Computed values

[HSE06] hexagonal TlRbO₂ [P6₃/mmc]: theoretical min. direct gap = 2.20 eV
[r2SCAN (Freysoldt)] Sn incorporated into Al₂₆Ga₁₉In₃N₄₈: depth of E(+/−) = -0.295 eV, effective correlation energy U_eff = 0.669 eV, vertical (optical) ionisation energy = 1.16 eV
[r²SCAN] tetragonal Pd₆P [P4/mmm], (113) surface plane: surface energy = 1.52 J/m2
[r2SCAN] cation-first AlAs/Ga₃InAs₄ interface with Ga₃InAs₄ under +1% strain (remark: positive if it keeps its carrier in the second material): conduction band offset (CBO) = 0.719 eV
[r²SCAN] hexagonal ordered Hf₀.₅Zr₀.₅O [P6̄]: calculated density = 9.87 g cm⁻³, energy relative to competing phases = 29 meV/atom, E_coh = 7.29 eV atom⁻¹, DOS at the Fermi level = 0.02 per eV per atom
[HSE (33% exact exchange) defect energies in mass action] crystal of GaAs with zinc doping of 10^19.25 per cm³, thermally annealed at 475 °C following 875 °C growth at anion share 0.5 under hydrogen at 10^−1 bar: log₁₀(p/cm⁻³) = 19.25, log10(compensating charge concentration [cm^-3]) = 14.57
[PBE] Si–O–Si(O) dimer capped with fluorine on the left and OH on the right: combined strain and steric hindrance energy = 0.31 eV per dimer
[the study of a defect (r2SCAN+rVV10, against HSE06's band edges)] AgSe3I [Pmna], interstitial H: mid-gap defect formation energy in the most favourable chemical-potential limit = 1.55 eV
[the study of a defect (r2SCAN, against HSE06's band edges)] trigonal BaSb₂O₆ [P3̄1m], H at an interstitial site: mid-gap defect formation energy in the most favourable chemical-potential limit = 0.07 eV
[r2SCAN+rVV10] tetragonal LiBO₂ [I4̄2d]: calculated density = 2.91 g cm⁻³, energy relative to competing phases = -34 meV/atom; vs observed: LiBO2 (phase not stated): density 2.18 g/cm³ (298 K, monoclinic)
[PBE] cubic RhCe [Pm3̄m]: net magnetic moment μ = 0.28 Bohr magnetons per atom
[r2SCAN] GaAs:Zn (47% AlAs, [Zn] = 10^18.4 cm⁻³, growth temperature 750 °C, anion share 0.55): log₁₀(p/cm⁻³) = 18.17, acceptor ionization energy = 0.0512 eV, supersaturation Δμ = -0.763 eV
[HSE06+D3] CdIn2S4 [I-4]: theoretical min. direct gap = 2.60 eV, calculated density = 4.51 g cm⁻³, energy relative to competing phases = 62 meV/atom; vs observed: CdIn2S4 (Fd-3m): smallest direct gap 2.47 eV (300 K, photovoltaic effect); CdIn2S4 (spinel, Fd-3m): density 4.93 g/cm³
[r²SCAN] hexagonal Ir₂AcP [P6₂22]: net magnetic moment μ = 0.00 Bohr magnetons per atom
[r2SCAN+U, at the excited state's structure] orthorhombic CaBaSiSeS₃ [Pnma]: E_CBM − E(Eu²⁺ 5d) = 0.55 eV
[r2SCAN] Si incorporated in Ge(001) at ε = +1.8% under Bi exposure with Δμ(Bi) = −0.08 eV: surface free energy = 0.384 J/m2, Δμ at which the surface clears = -0.764 eV, average surface stress f = -0.191 N/m, margin to a phase boundary = 0.68 eV, ΔE (segregation) = 0.0875 eV